First-principles data

Task: estimate the transition-state theory on optB88-vdW//r2SCAN+rVV10 result for (cyclopentadienyl)tris(dimethylamido)hafnium adsorbed on a full inhibitor layer of pyrrole (bound by pyrrole → C4H4N* + ½ H2; 4.7 per nm²) on bare tungsten(110) (at a gas pressure of 10 Pa, in a 1.48 nm² simulation cell) (remark: not checked against measurements; with estimated vibrations).
Answer: log10 of the equilibrium site occupancy (fraction of sites) by the intact molecule at 250 °C, neglecting reactions -3.9

Q: What does transition-state theory on optB88-vdW//r2SCAN+rVV10 give for bis(2,4-dimethylpentadienyl)ruthenium adsorbed on a-SiO₂ with a surface OH coverage of 4.1 per nm² (at a gas pressure of 10 Pa, in a 1.45 nm² simulation cell) (remark: not checked against measurements; one patch of a glass that a learned potential made; the slab has a lower form)?
A: The log10 of the equilibrium site occupancy (fraction of sites) by the intact molecule at 250 °C, neglecting reactions is -0.7.

Q: What does transition-state theory on ωB97M-V//r2SCAN+rVV10 give for bis(ethylcyclopentadienyl)ruthenium adsorbed on a full inhibitor layer of butylamine (bound by BuNH2 → C4H11N*; 1.7 per nm²), less one molecule per cell, on amorphous Si3N4 with 4.3 NH2 and 4.3 NH per nm² (1.16 nm² cell, gas at 10 Pa) (remark: not checked against measurements; one patch of a glass that a learned potential made; the slab has a lower form; with estimated vibrations)?
A: The log10 of the equilibrium site occupancy (fraction of sites) by the intact molecule at 250 °C, neglecting reactions is -3.7.

Q: What does transition-state theory on rev-vdW-DF2//r2SCAN+rVV10 give for bis(ethylcyclopentadienyl)ruthenium adsorbed on a full inhibitor layer of trimethoxy(propyl)silane (bound by Si(nPr)(OMe)3 → SiC5H13O2* + CH3O*; 1.7 per nm²), less one molecule per cell, on TiN (100), bare (at a gas pressure of 10 Pa, in a 1.78 nm² simulation cell) (remark: not checked against measurements; its electronic state is in doubt; with estimated vibrations)?
A: The log10 of the equilibrium site occupancy (fraction of sites) by the intact molecule at 250 °C, neglecting reactions is -7.2.

Task: estimate the transition-state theory on r2SCAN+rVV10 result for tricarbonyl(trimethylenemethane)ruthenium adsorbed on amorphous Al2O3 with 7.2 F per nm² (1.11 nm² cell, gas at 10 Pa) (remark: not checked against measurements; one patch of a glass that a learned potential made; the slab has a lower form).
Answer: log10 of the equilibrium site occupancy (fraction of sites) by the intact molecule at 250 °C, neglecting reactions -4.0

Task: estimate the transition-state theory on HSE06-D3(BJ)//r2SCAN+rVV10 result for HfI4 adsorbed on a full inhibitor layer of butanethiol (bound by BuSH + OH* → C4H9S* + H2O; 3.3 per nm²), less one molecule per cell, on amorphous HfO2 with 6.7 OH per nm² (1.19 nm² cell, gas at 10 Pa) (remark: not checked against measurements; one patch of a glass that a learned potential made; with estimated vibrations).
Answer: log10 of the equilibrium site occupancy (fraction of sites) by the intact molecule at 250 °C, neglecting reactions 0.0

Q: What does transition-state theory on optB88-vdW//r2SCAN+rVV10 give for hexanethiol adsorbed on bare ruthenium(0001) (at a gas pressure of 10 Pa, in a 1.01 nm² simulation cell) (remark: not checked against measurements)?
A: The log10 of the equilibrium site occupancy (fraction of sites) by the intact molecule at 250 °C, neglecting reactions is 0.0.

Q: What does transition-state theory on rev-vdW-DF2//r2SCAN+rVV10 give for pentakis(dimethylamido)tantalum adsorbed on bare molybdenum(110) (at a gas pressure of 10 Pa, in a 1.12 nm² simulation cell) (remark: this method missed its lab check on desorption; the adsorbed molecule has a nearly broken bond)?
A: The log10 of the equilibrium site occupancy (fraction of sites) by the intact molecule at 250 °C, neglecting reactions is 0.0.